Simulation summary

Crystal & Symmetry & Theory & Bulk modulus [GPa] \\
\hline
RbLuF4 & P21/m & r2SCAN meta-GGA & 33 \\